Computed values

Compound; Symmetry; Case; Method; Result
MoTi2Cd; P4/mmm, no. 123; -; LDA; "electronic density of states near the Fermi level (within about 0.2 eV) 0.892 states/eV per atom; avg. Fermi velocity vF 3.170 10⁵ m/s"
Zr3B4; Immm, no. 71; lattice parameters set to Ti3B4 values; HSE06; electronic density of states near the Fermi level (within about 0.2 eV) 0.319 states/eV per atom
TiNbZn2; P4/mmm; +1% uniaxial strain along [100]; PBEsol; "electronic density of states near the Fermi level (within about 0.2 eV) 0.672 states/eV per atom; avg. Fermi velocity vF 3.812 10⁵ m/s; strain energy Es 0.592 meV per atom; uniaxial stress (tension positive) 1.285 GPa"
Mg4Al; Immm; -; SCAN; electronic density of states near the Fermi level (within about 0.2 eV) 0.383 states/eV per atom
Ir2HfSc2; P-3m1, no. 164; +0.75% [11-20] uniaxial strain; LAK; electronic density of states near the Fermi level (within about 0.2 eV) 0.568 states/eV per atom
SrPtAl3; I4mm; -; PBEsol; "electronic density of states near the Fermi level (within about 0.2 eV) 0.458 states/eV per atom; Hill shear modulus 37.52 GPa; VRH-averaged elastic modulus E 97.43 GPa; C11 125.3 GPa; C12 38.57 GPa; C13 67.92 GPa"
Ru3Nb2Ti; P4/mmm, no. 123; -; WC; electronic density of states near the Fermi level (within about 0.2 eV) 0.983 states/eV per atom
SnV4N2O; P-6m2, no. 187; lattice parameters set to Ti4SnN2O values; r²SCAN+rVV10; electronic density of states near the Fermi level (within about 0.2 eV) 0.958 states/eV per atom
Ga2NiPd; P4/mmm, no. 123; -; MS-PBEl; "electronic density of states near the Fermi level (within about 0.2 eV) 0.419 states/eV per atom; avg. Fermi velocity vF 6.968 10⁵ m/s"
CuBa2O3; Immm, no. 71; -; HISS; electronic density of states near the Fermi level (within about 0.2 eV) 0.083 states/eV per atom
FeMn3Hf2; R-3m, no. 166; +1% [0001] uniaxial strain; optB86b-vdW; "electronic density of states near the Fermi level (within about 0.2 eV) 0.979 states/eV per atom; spin polarisation in the vicinity of the Fermi level -0.18 %; maximum local spin moment 1.436 μB"
Pb2Ru; I4/mcm, no. 140; at 1.5 GPa; OFR2; electronic density of states near the Fermi level (within about 0.2 eV) 0.838 states/eV per atom
CoRuHfSi; F-43m, no. 216; -; PBEsol+SOC; "electronic density of states near the Fermi level (within about 0.2 eV) 0.455 states/eV per atom; maximum local spin moment 0.789 μB; highest atom-resolved orbital moment mL in absolute value 0.029 μB"
WNb2CN2; Amm2, no. 38; -; rev-vdW-DF2; electronic density of states near the Fermi level (within about 0.2 eV) 0.183 states/eV per atom
MoZrSe3Te; P3m1, no. 156; -; MS2; electronic density of states near the Fermi level (within about 0.2 eV) 0.318 states/eV per atom
Ti3S2Se4; P3m1; -0.5% biaxial strain in the (0001) plane; optB88-vdW; "electronic density of states near the Fermi level (within about 0.2 eV) 0.265 states/eV per atom; strain energy Es 0.482 meV per atom; ⟨σ∥⟩ (tension positive) -0.700 GPa"